Crystal & Space group & Case & Method & Remark & Result \\
\hline
CH3CCHCCH2* → CH3CCH* + CH2C* on Al/Rh-terminated RhAl(110) & - & - & optB88-vdW//rev-vdW-DF2 & not checked against measurements & reaction energy with each species adsorbed separately 0.26 eV \\
Hf0.5Zr0.5O2 in the tetragonal P42/nmc structure with Sc replacing 12.5% of the cations, charge-balanced by vacancies on 3.12% of the O sites & - & epitaxially strained to the (111) plane of the polar phase at 0% biaxial strain, in its own lowest-energy orientation, single Hf14Zr14Sc4O62 SQS & r2SCAN+rVV10 & not checked against measurements & mean electronic dielectric constant 4.86 \\
gas-phase dissociative ionization e⁻ + ZnMe(GeH3) → ZnMe⁺ + GeH3 + 2 e⁻ & - & - & r2SCAN-D4//ωB97X-D3(BJ) & not checked against measurements & thermochemical threshold at 0 K 10.24 eV \\
first transition state in the aqueous cleavage of the Si-O bond of Si(CH3)2(OH)-OSi(OH)3 (a cluster model of a low-k organosilicate) by water (helped by H3PO4) & - & 3 further explicit waters, etchant at 1 mol/L, associative path; at this point: Si-O forms and H transfer & B3LYP-D4/C-PCM & - & Si–O_LG distance (LG: leaving group) 1.897 Å; unsigned wavenumber of the imaginary mode 124 cm-1; length of the partially formed Si-O bond 2.178 Å; bond angle between the attacking and departing groups 177 degrees \\
the reaction Ni(tmeda)Cl* → NiCl* + tmeda* on Al/Ni-terminated NiAl(110) & - & tmeda: tetramethylethylenediamine & harmonic transition-state theory on optB88-vdW//rev-vdW-DF2 & the same calculation in rev-vdW-DF2 missed its lab check on barriers & decadic logarithm of the forward rate coefficient in s⁻¹ at 200 °C 7.8; decadic logarithm of the forward rate coefficient in s⁻¹ at 300 °C 8.8; decadic logarithm of the forward rate coefficient in s⁻¹ at 400 °C 9.5; lg(k_rev/s⁻¹) at 300 °C, site-normalised, unit coverages 10.4 \\
Ta(CH3OH)(CH3O)2(NH)* dissociation into Ta(CH3O)2(NH)* + CH3OH* on the nitrogen-terminated (10-11) surface of ε-TaN & - & - & harmonic transition-state theory on RPBE//rev-vdW-DF2 & - & decadic logarithm of the forward rate coefficient in s⁻¹ at 200 °C 10.5; decadic logarithm of the forward rate coefficient in s⁻¹ at 300 °C 11.1; decadic logarithm of the forward rate coefficient in s⁻¹ at 400 °C 11.6; lg(k_rev/s⁻¹) at 300 °C, site-normalised, unit coverages 3.8 \\
a shorted capacitor of wurtzite AlN (0001) between Ti-ended TiN(111) electrodes & - & 10 cation planes thick, rock-salt TiN strained to fit the film, abrupt single-domain model & spin-polarized r2SCAN+rVV10 on geometries relaxed without spin & the same calculation in r2SCAN+rVV10 missed its lab check; sensitive to spin; includes any change in the interface's bonding & ΔφBn on switching P from pointing toward the electrode to pointing away from it -0.24 eV \\
reaction SiCl2(OSiH3)(g) → SiCl2(g) + SiH3O(g) & - & - & ωB97M-V//ωB97X-D3(BJ) & not checked against measurements & energy required to break the bond at T = 0 K 3.61 eV \\
amorphous SiO2 with 4.1 OH per nm² & - & MoO2Cl2 adsorbed on a full inhibitor layer of 1,2,4-triazole (bound by triazole + OH* → C2H2N3* + H2O; 3.4 per nm²), less one molecule per cell,, 1.45 nm² cell & rev-vdW-DF2//r2SCAN+rVV10 & not checked against measurements; one patch of a glass that a learned potential made; the slab has a lower form & adsorption energy for molecular (undissociated) adsorption, negative if favorable -0.92 eV \\
GaN (wurtzite), Mg content 4.17% and Sn content 4.17% of cation sites & - & unstressed, disorder represented by a single Ga44Mg2Sn2N48 quasirandom cell & r2SCAN+rVV10 & - & volume per cation site 23.00 Å^3; axial ratio c/a 1.626; average internal cell parameter u, in units of c 0.3772 \\
protolytic cleavage of a ligand from TiBr4 by CH3CH(CH3)OH yielding Ti(CH3CH(CH3)O)Br3 and HBr in the gas phase & - & - & ωB97M-V//ωB97X-D3(BJ) & this method missed its lab check on transition metals' reaction enthalpies & enthalpy of reaction at 298 K -33.0 kJ mol⁻¹; ΔG_rxn (100 °C, 1 bar) -30.2 kJ mol⁻¹; ΔG_rxn (200 °C, 1 bar) -28.8 kJ mol⁻¹; ΔG_rxn (300 °C, 1 bar) -27.5 kJ mol⁻¹; ΔG_rxn (400 °C, 1 bar) -26.2 kJ mol⁻¹ \\
the reaction SiH3OC(CH3)(CHC(CH3)(O))* → acac* + SiH3* on Ir(111) & - & acac: acetylacetonate & optB88-vdW//rev-vdW-DF2 & the same calculation in rev-vdW-DF2 missed its lab check; a lower, chelated state may have been missed; the path may rise further; the barrier may be far too high, as the path may not begin at the reactant's lowest pose; it probably has a faster way to split; only an estimate, as no saddle converged; further bonds break past the saddle & activation barrier relative to the adsorbed reactant 0.56 eV \\
Si & - & point defect Y(i), charge +1, spin 1, about C3v symmetry, nucleus: Si with 4 Si at 2.35 to 2.36 Å, 5.99 Å from the atom with the most spin, mean of 3 alike & DFT-HSE06 & the ground state is unsure & spin density integrated over the atom's Voronoi cell 0.007 electrons; s-orbital spin population in the atom's PAW sphere 0.002 electrons; p contribution to the site's PAW-sphere spin magnetisation 0.001 electrons \\
rearranged a-Si3N4 + F + NH system & - & recoil ejection of H from the surface, outermost H coordinated to 1 N of the surface, kicked straight out along the normal, lateral cell area 1.16 nm², 0 K & HSE06 on r2SCAN geometries & not checked against measurements; a learned potential made the glass & ΔE for removal of neutral H to infinity (all atoms frozen) 5.16 eV \\
amorphous 4:1:1 indium-gallium-zinc oxide & - & O atom (bonded to 3 In; 2.52 Å from the defect) at an O vacancy holding one H (charge -1; as H on metal; the missing O was bonded to 4 In; nearest metals In at 1.8 Å, In at 2.0 Å, In at 2.6 Å, In at 2.8 Å and In at 3.4 Å) & DFT-r2SCAN & not checked against measurements; a learned potential made the glass; it may ionize in a larger cell; metals trap two of the electrons, and in HSE06 such forms are almost never as stable as charge +1; without the cell's charged background, about 0.2 eV higher per unit of positive charge; with the core hole its sign may differ & initial-state chemical shift of the O 1s binding energy from its mean in the defect-free film -0.54 eV; O 1s binding energy shift in the initial-state approximation, relative to the same atom without the defect -0.08 eV \\
clean amorphous InGaZnO4 surface & - & reaction H2 → H* + H* (dissociative adsorption), cell area 1.16 nm² & r2SCAN+rVV10 & not checked against measurements; a product with both H on O may be much lower; one patch of a glass that a learned potential made & product energy relative to the isolated reactants -0.61 eV \\
bare (110) face of RuAl & - & Cl atom (bonded to Al and 2 Ru of the surface) of reacted AlMe2Cl (split into C2H6Al (on Ru) and Cl (on Al and Ru)), θ = 1.00 nm⁻² & RPBE ΔSCF on r2SCAN+rVV10 geometries & not checked against measurements; other products may be lower & core-level Cl 2p3/2 binding-energy shift (relative to Cl bonded to Al in gaseous AlMe2Cl, after adding the adsorbate-free surface's work function) -1.81 eV \\
gaseous RhI4⁺ & - & triplet, rearranged, cation of: rhodium tetraiodide & PBE0-D3(BJ)//ωB97X-D3(BJ) & the singlet is spin-contaminated, so the true gap is probably about twice this; a ground state's spin is unsure & singlet–triplet electronic energy gap (ES − ET) 0.03 eV \\
gas-phase dissociative ionization e⁻ + GaBr3(py) → GaBr2(py) + Br⁺ + 2 e⁻ & - & py: pyridine & ωB97M-V//ωB97X-D3(BJ) & not checked against measurements & thermochemical threshold at 0 K 15.48 eV \\
monoclinic HfO2 & - & N(i)–S(O) center, charge -3, on the O site with 3 Hf at 2.04 to 2.14 Å, atom: S with 3 Hf at 2.32 to 2.51 Å and 6 O at 2.66 to 2.95 Å, part of the defect & HSE06 ΔSCF on r2SCAN geometries & such values missed their lab check, which had only other elements & S 2p binding energy minus that of sulfur substituting for oxygen in charge state 0 -0.74 eV \\
rutile (TiO2) & - & H(i)–H(i) center, charge +1, spin 1/2, about C1 symmetry, nucleus: O with 3 Ti at 1.85 to 2.04 Å, 2.04 Å from the atom with the most spin & PBEsol on HSE06 geometries & this charge is never the stable one & ¹⁷O hyperfine coupling (Axx + Ayy + Azz)/3 3.82 MHz; A_dip(¹⁷O) (A∥ = A_iso + 2A_dip) -1.92 MHz; spin density integrated over the atom's Voronoi cell 0.011 electrons \\
α-Al2O3 & - & V(Al)–Si(Al) center, charge 0, spin 1, about C1 symmetry, nucleus: Al with 6 O at 1.84 to 1.99 Å, 1.87 Å from the atom with the most spin, mean of 2 alike & DD-PBE0 on HSE06 geometries & the isotropic part lacks core polarization & ²⁷Al isotropic hyperfine coupling constant -9.95 MHz; ²⁷Al anisotropic hyperfine constant b (A∥ = a + 2b) 0.67 MHz \\
CoH(PF3)2* → Co(PF3)2* + H* on Al/Co-terminated CoAl(110) & - & - & harmonic transition-state theory on r2SCAN+rVV10//rev-vdW-DF2 & the same calculation in rev-vdW-DF2 missed its lab check on barriers; the saddle has no imaginary mode on a rigid slab; the slab's lower magnetic state isn't used & decadic logarithm of the forward rate coefficient in s⁻¹ at 200 °C 10.7; decadic logarithm of the forward rate coefficient in s⁻¹ at 300 °C 11.0; decadic logarithm of the forward rate coefficient in s⁻¹ at 400 °C 11.2; lg(k_rev/s⁻¹) at 300 °C, site-normalised, unit coverages 8.8 \\
Re3N & P-6m2 & - & DFT-r2SCAN & not checked against measurements & λep 0.495; λtr (∥ a) 0.533; λtr,c 0.538; ωln (log-averaged phonon frequency) 24.1 meV \\